r2SCAN predicts that a Na dopant on a Zr site (next to 4 Nb, 4 Zn and 6 Zr) in tetragonal Zr4NbZn3 (P4/mmm) (dopant: Na, 6.25%) (remark: doubtful: this method may have relaxed the cell to another structure than the given one) has a density of states within about 0.4 eV of the Fermi level of 0.780 states/eV per atom.
r2SCAN gives orthorhombic ordered CoZnSn0.5Ge0.5 (Amm2) a density of states within about 0.4 eV of the Fermi level of 0.575 states/eV per atom.